Computed values

Crystal	Space group	System	Method	Remark	Result
•N≡Si2Ga dangling bond with an added F, near the interface of Si₃N₄ on polar-face GaN	-	a-Si₃N₄/GaN(0001) Ga-face, interface 1, 1.1 Å into the a-Si₃N₄	TASK	one site in one model; shallow levels aren't counted; a lower structure may be missing; the passivant doesn't stay bonded at the defect; the defect moves or rebonds away from this site	lowest-energy charge state with the Fermi level at the GaN valence band edge -1 e; q (EF at GaN CBM) -2 e
the gas-phase ligand exchange MoO2I2 + Al(N(CH3)2)3 → MoO2(N(CH3)2)I + Al(N(CH3)2)2I	-	-	ωB97M-V//ωB97X-D3(BJ)	not checked against measurements	ΔH of reaction at 298 K -63.0 kJ mol⁻¹; reaction Gibbs free energy (T = 100 °C, p = 1 bar) -70.2 kJ mol⁻¹; reaction Gibbs free energy (T = 200 °C, p = 1 bar) -72.0 kJ mol⁻¹; reaction Gibbs free energy (T = 300 °C, p = 1 bar) -73.7 kJ mol⁻¹; reaction Gibbs free energy (T = 400 °C, p = 1 bar) -75.5 kJ mol⁻¹
indium phosphide (InP)	-	carbon–silicon defect pair (C_P–Si_In), lowest formation energy configuration for each q	hybrid DFT (HSE06)	-	ΔEf (q = 0) at a hydrostatic volume change ΔV/V0 = -1.5% -284 meV; ΔEf (q = 0) at a hydrostatic volume change ΔV/V0 = +1.5% 272 meV; change in defect formation energy at -2% biaxial strain in the (001) plane, most favorable orientation, charge state 0 -349 meV; change in defect formation energy at +2% biaxial strain in the (001) plane, most favorable orientation, charge state 0 339 meV; ΔE_form (-1% strain, uniaxial stress ∥ [110], q = 0, most stable orientation) -95 meV; ΔE_form (+1% strain, uniaxial stress ∥ [110], q = 0, most stable orientation) 75 meV
amorphous Ga-Zn oxide (Ga:Zn = 2:1)	-	O atom (of a hydroxyl; neighbours Ga at 1.85 Å (which has 4 O), Ga at 2.09 Å (5 O); H at 0.987 Å; 0.99 Å from the defect) at interstitial H (charge +1; as a hydroxyl; nearest metals Ga at 2.3 Å, Ga at 2.4 Å, Ga at 2.6 Å, Zn at 2.6 Å and Zn at 3.0 Å)	r2SCAN with a full core hole	such values missed their lab check; a learned potential made the glass	defect-induced shift of the same atom's O K-edge onset 1.10 eV; ΔE_centroid (O K-edge XAS, relative to the same atom without the defect) 0.38 eV
InF₃ (011̄2)	-	reaction In(tfac)2* + F* + Htfac(g) → In(tfac)3* + HF(g) (tfac = trifluoroacetylacetonate) at a top In atom (originally bonded to 6 F), lateral cell area of 1.17 nm²	HSE06-D3(BJ)//r2SCAN+rVV10	not checked against measurements; a state may be metastable; crowded by its periodic images	reaction energy of the ligand's uptake 1.04 eV
otherwise adsorbate-free β2(2×4) InAs(001)	-	reaction C2H5* + H* → C2H6(g) (recombinative desorption) at a threefold atom at the trench's edge and the dimer atom that it bears (In-C2H5 and As-H), 2.96 nm² slab cell	rev-vdW-DF2//r2SCAN+rVV10	r2SCAN+rVV10 missed its lab check on barriers; a higher saddle may lie on the way	activation energy 1.49 eV; barrier for the back reaction of the adsorbed products 2.18 eV
aluminum nitride (AlN)	-	gallium–sulfur defect pair (Ga_Al–S_N), charge 0, spin 1/2, about Cs symmetry, nucleus: S with 3 Al at 2.21 to 2.25 Å and 1 Ga at 2.36 Å, part of the defect, 2.36 Å from the atom with the most spin	hybrid DFT (HSE06)	the isotropic part lacks core polarization	sulfur-33 hyperfine interaction principal value closest to zero -1.52 MHz; principal component of A(³³S) with the second-largest magnitude -1.58 MHz; ³³S A-tensor eigenvalue with the largest absolute value -1.98 MHz
a bilayer of SnSSe (S-Sn-Se from the bottom) on PtSe2 with its upper layer shifted 5/6 of the cell's long diagonal from AbC CaB stacking	-	sites lettered from the bottom, anions in capitals, strained to a common lattice, AbC AbC is at 1/3	r2SCAN+rVV10	not checked against measurements	total energy referenced to the AbC AbC stacking order 59.79 meV per unit cell; distance from the top atomic plane of the lower layer to the bottom atomic plane of the upper layer 3.485 angstrom; electrostatic potential difference (vacuum above minus vacuum below) 337.2 mV
Ru substituting for Ti at the coincidence interface of C54 TiSi2(001) with Ti-terminated TiN(111)	-	1 solute atom/1.38 nm², supercell matching 7:19 surface cells, rotation θ = 4.2°, ε(TiN) = -3.1%, -3.6%, with a < b < c	DFT (r2SCAN)	not checked against measurements; an idealized interface, with no sites tried inside the TiN; may not be fully relaxed; the host has moments that may be an artifact; the interface was relaxed in a higher electronic state; the conductor would break within itself first	energy change on moving a substitutional solute atom from bulk TiSi₂ to the TiN fracture surface 1.15 eV
4H-SiC	-	gallium–vacancy defect pair (Ga_Si–V_C), lowest formation energy configuration for each q	DFT (r2SCAN)	not checked against measurements	trace of the relaxation volume tensor for q = +1, EF at the VBM 2.2 Å3; relaxation volume for q = +1, EF at the CBM 2.5 Å3; biaxial strain coefficient of the formation energy ((001) plane, tensile strain positive) in charge state +1, Fermi energy at the valence-band maximum -67 meV/%; strain sensitivity of the defect formation energy under [100] uniaxial tensile stress, signed minimum over orientations (q = +1, Fermi level at VBM) -44 meV/%; upper limit over orientations of the formation energy vs. tensile strain slope, uniaxial stress along [100], charge +1, Fermi energy at the valence band edge -19 meV/%
single Na adatom on free-standing pristine graphene under 4% biaxial tensile strain	-	-	HSE06+rVV10 on r2SCAN+rVV10 geometries	not checked against measurements	trans-sheet penetration energy barrier measured from the as-landed position 12.63 eV
an As vacancy with added F near the interface of Al2O3 on In-terminated InAs(001)	-	2.0 Å into the InAs from interface 1, the upper cation-terminated (001) face of InAs against Al2O3	DFT (r2SCAN)	one site in one model; shallow levels aren't counted; includes a wider rearrangement of the stack; its depth differs with its charge	stable charge state across the InAs band gap 2 e
the reaction Ru(CO)4* → Ru(CO)3* + CO* on Ru/Si-terminated CsCl-type RuSi(110) precovered with 6.2 CH3 per nm²	-	0.97 nm² cell	harmonic transition-state theory on optB88-vdW//rev-vdW-DF2	the same calculation in rev-vdW-DF2 missed its lab check on clean surfaces' barriers; the surface itself rearranges; the layer rearranges into a higher form than its reference, and a lower one may exist; no saddle, as the path falls straight to the products; may be too fast, as any rise to the separated fragments isn't counted	decadic logarithm of the reactive sticking coefficient at 300 °C in the absence of blocking by the layer 0.0
beta-Ga₂O₃	No. 12	sulfur-on-oxygen substitution, charge +3, spin 1/2, on the O site with 3 Ga at a mean 1.91 Å, about C1 symmetry, nucleus: O with 3 Ga at 1.80 to 1.95 Å, 2.96 Å from the atom with the most spin	hybrid DFT (HSE06)	this charge is never the stable one	smallest-magnitude principal value of the ¹⁷O hyperfine tensor -0.81 MHz; ¹⁷O HFC principal value Aii (second largest in magnitude) -1.01 MHz; ¹⁷O principal hyperfine coupling constant (largest in magnitude) -19.0 MHz; A_iso^core(¹⁷O) 4.84 MHz
amorphous In-Ga oxide (In:Ga = 1:5)	-	12 non-hydroxyl O atoms (those within 4 Å of the defect) at interstitial H (charge +1; as a hydroxyl; nearest metals Ga at 2.3 Å, Ga at 2.5 Å, Ga at 2.5 Å, Ga at 2.7 Å and Ga at 3.2 Å)	DFT (r2SCAN)	not checked against measurements; a learned potential made the glass; without the cell's charged background, about 0.2 eV higher per unit of positive charge	mean initial-state O 1s core-level shift (CLS) in binding energy vs. the same atoms without the defect 0.05 eV
ordered Hf₀.₅Zr₀.₅O₂	No. 7	magnesium–vacancy defect pair (Mg_Hf–V_O), polar orthorhombic phase, Hf and Zr in alternate (001) planes, charge +1, spin 1/2, on the O site with 2 Hf and 1 Zr at a mean 2.11 Å, about C1 symmetry, nucleus: Zr with 7 O at 2.10 to 2.22 Å, 2.15 Å from the atom with the most spin	DD-PBE0 on HSE06 geometries	this charge is never the stable one	quadrupole interaction constant eQV_zz/h for zirconium-91 13.6 MHz; Voronoi spin population of the atom -0.012 electrons
interstitial Sb in amorphous Al₂O₃	-	q = +1, EF = Eg/2 above the VBM, average of the lowest-energy sites of all cells	PBEsol on r2SCAN geometries	not checked against measurements; a learned potential made the glass	insertion energy relative to an isolated Sb atom -0.71 eV
the gas-phase oxidative addition Rh(CH2CHCH2)(CO)2 + HF → RhH(CH2CHCH2)F(CO)2	-	-	transition-state theory with Eckart tunneling on PW6B95-D3(BJ)//ωB97X-D3(BJ)	the same calculation in ωB97M-V missed its lab check on rates; may be far slower at low pressure	log10 of the high-pressure-limit rate constant (cm³ molecule⁻¹ s⁻¹) at 100 °C -35.3; log10 of the high-pressure-limit rate constant (cm³ molecule⁻¹ s⁻¹) at 200 °C -30.6; log10 of the high-pressure-limit rate constant (cm³ molecule⁻¹ s⁻¹) at 300 °C -27.5; log10 of the high-pressure-limit rate constant (cm³ molecule⁻¹ s⁻¹) at 400 °C -25.3
amorphous In-Ga-Zn oxide (In:Ga:Zn = 2:1:2)	-	O atom (bonded to 3 In; 3.01 Å from the defect) at interstitial H (charge -1; as H on metal; nearest metals Zn at 1.6 Å, Ga at 1.8 Å, In at 2.8 Å, In at 3.1 Å and In at 3.3 Å)	DFT (r2SCAN)	such values missed their lab check; a learned potential made the glass; usually not the lowest form at this charge	¹⁷O QCC (C_Q) 4.12 MHz; quadrupole asymmetry parameter η 0.30
HfS₂-supported PtSSe layer (Se-Pt-S bottom to top) in the registry halfway between AbC AcB and AbC BaC	-	stacking written from the bottom layer up, anion sites capitalized, lattice mismatch fully accommodated by strain	r2SCAN+rVV10	not checked against measurements	ΔE vs. AbC AcB stacking 20.93 meV per unit cell; distance from the top atomic plane of the lower layer to the bottom atomic plane of the upper layer 3.242 angstrom; electrostatic potential difference (vacuum above minus vacuum below) -740.5 mV
isolated slab with 8 metal-atom layers built from bulk ferroelectric Pca21 ZrO₂ in the (101) orientation	-	polarization along c, 1 F⁻ adsorbed on the positive surface and 1 O replaced by F on the negative surface per 37 Å² cell	LDA on r2SCAN+rVV10 geometries	not checked against measurements; the bare film is only metastable	energy change relative to the clean slab per surface charge pair added, with HF uptake and H₂O release (negative if favourable) -4.028 eV
Ca-doped polar orthorhombic ZrO₂ (Pca2₁) with Ca on 6.25% of cation sites and charge-compensating vacancies on 3.12% of O sites	-	uniform cation-plane-crossing switching path through Pbcm (oxygen crosses), (111) film, ε_biax = 0%, one quasirandom Zr₃₀Ca₂O₆₂ cell	HSE06 on r2SCAN+rVV10 geometries	the polar phase is strongly distorted	calculated electronic band gap (at the transition state) 4.76 eV
aqueous conversion of [Ca(C2O4)(OH)(H2O)6]⁻ (distorted dodecahedral, singlet, ligand bound by 1 carboxyl O) to [Ca(C2O4)(OH)(H2O)5]⁻ (capped trigonal prismatic, singlet, ligand bound by 1 carboxyl O)	-	balanced by liquid water; ligand, in any protonation state: oxalate	PBE0-D3(BJ)/SMD//B3LYP-D4 with no outer waters	not checked against measurements	standard free energy change ΔG° at 25 °C -6.1 kJ mol⁻¹
cubic Sc₂O₃	-	ruthenium-on-scandium substitution, at the 8a Wyckoff position with 6 O nearest neighbours, average distance 2.12 Å	DFT (r2SCAN)	-	QTAIM charge of the Ru atom with the defect in the +4 charge state 2.34 e; QTAIM charge of the Ru atom with the defect in the +3 charge state 2.27 e; QTAIM charge of the Ru atom with the defect in the +2 charge state 2.16 e; QTAIM charge of the Ru atom with the defect in the +1 charge state 1.88 e; QTAIM charge of the Ru atom with the defect in the 0 charge state 1.51 e; QTAIM charge of the Ru atom with the defect in the -1 charge state 1.11 e